Calculated properties

[RPBE] Mo2As3P (Cm), (20-1) slab: adsorption energy of atomic nitrogen at the GGA-RPBE level = 0.55 eV
[r2SCAN] ZrRhSi2 (Pnma), (010) slab: vacuum work function = 4.25 eV